{"compound": "Ta2CoRu3", "space_group": "R-3m, rhombohedral", "method": "GGA-PBEsol", "remark": "doubtful: the cell and its end members may not have kept one structure", "alloy formation enthalpy from the Fd-3m parent compounds TaCo2 and TaRu2 [meV atom⁻¹]": -14.67}